We ran r2SCAN on VZn (No. 123) and found that its maximum local moment m_max is 1.64 μ_B, its saturation magnetisation μ_0M_s is 0.00 T, its modulus of the electron spin polarization P(EF) is 0.00 % and its energy advantage of parallel spin alignment over the best alternative arrangement is -179 meV per magnetic atom.
When LaSrTe₂ (No. 166) is calculated with PBEsol, the mean atomic volume is 34 Å³ per atom.
When Al₂BeN₄Si (No. 121) is calculated with r²SCAN+rVV10, the formation energy from the elements is -1.5 eV per atom.
We ran rev-vdW-DF2 on Ba₃GaN (No. 74) (ISPIN = 1) and found that its mean atomic volume is 32 Å³ per atom.
We ran r2SCAN on Rh₅TaTi₆ (No. 123) and found that its formation energy from the elements is -0.7 eV per atom.
When BaMgSb₂ (No. 139) is calculated with r²SCAN+rVV10, the ρ is 5.25 g/cm3, the energy above the convex hull of competing phases is 8 meV atom⁻¹, the cohesive energy (E_coh) is 3.34 eV per atom and the D(EF) is 0.16 per eV per atom.
We ran r²SCAN+rVV10 on Ca5In2As6 (Pbam) and found that its mean atomic volume is 25 Å³ per atom.
When Ga₂O₅Sr₂ (No. 61) is calculated with r²SCANh (remark: without LO-TO splitting), the highest Γ-point phonon frequency is 769 cm⁻¹.